compound & symmetry & method & superconducting transition temperature from isotropic Eliashberg theory [K] \\
\hline
Zr3ZnS & Cmcm & isotropic Eliashberg theory in PBEsol & 2.6 \\